DFT results

Cr2KO8RbSr in R3m, biaxially strained by +4.5% in the (0001) plane by r²SCAN+rVV10 (remark: doubtful) => harmonic average of the effective mass of holes over crystal directions 3.330 m₀
SrSiO3 in Pm-3m, -1.5% biaxial strain in the (001) plane, other dimensions held by HSE06+BSE => index of refraction at 589 nm (excitons included) 1.968 [measured: unstrained SrSiO3 (monoclinic): refractive index 1.599 (at 589 nm, smaller of two listed indices)]
Co3Cu in P-6m2, +1.6% biaxial strain in the (0001) plane by rSCAN => total magnetic moment per atom 1.32 μB per atom
Mn2S3 in R-3c, biaxially strained by -1% in the (0001) plane by DFT (PBEsol) => lattice parameter along the a axis 5.627 Å, c 15.68 Å, density 4.774 g/cm3, ⟨dNN⟩ 2.260 Å, minimum first-shell distance around Mn 2.260 Å, longest center-to-vertex distance in the Mn coordination polyhedron 2.299 Å
BiPd2Te in P-6m2, uniaxial strain ε = -2.4% along [1-100] by DFT (PBEsol) => calculated band gap 0.00 eV
Ga3B5N5As3 in P3m1 by r²SCAN+rVV10 => electronic density of states near the Fermi level (within about 0.4 eV) 0.266 states/eV per atom
Y4PSe2Te in P2/m by WC => volume per atom 24.2 Å³/atom
HgKRbTe in F-43m by RPA@r²SCAN (remark: doubtful: it includes the strain energy of another functional's geometry) => formation energy from the elements -0.90 eV atom⁻¹
Mg4S7Sn3 in Imm2, at a pressure of 1.5 GPa by r²SCAN+D3(BJ)-ATM => calculated smallest valence-to-conduction band gap at the same k-point 0.803 eV
Zr2Ti2Ru3N7 in R3m, -1% biaxial strain in the (0001) plane by DFT (PBEsol) => electronic density of states near the Fermi level (within about 0.4 eV) 0.387 states/eV per atom, strain energy 3.388 meV atom⁻¹, average in-plane normal stress (+ tensile, − compressive) -4.880 GPa
Ca3CuN2O in P4/mmm, uniaxial strain ε = +1% along [001] by DFT (r2SCAN) => volume per atom 14.9 Å³/atom
Ni3Pu in Pm-3m by r²SCAN-L (remark: doubtful) => formation energy from the elements -0.14 eV atom⁻¹